Calculated properties

Bis(2,4-dimethylpentadienyl)ruthenium adsorbed on a full inhibitor layer of butanethiol (bound by BuSH → C4H9S* + ½ H2; 5.7 per nm²) on bare Ru(0001) (1.57 nm² cell) was studied in r2SCAN+rVV10, where its shortest distance from the molecule's H to an inhibitor's H equals 2.20 Å, its height of the precursor's Ru above the undisturbed layer's top heavy atom equals 3.6 Å and its net Bader charge of the adsorbed molecule equals 0.02 e.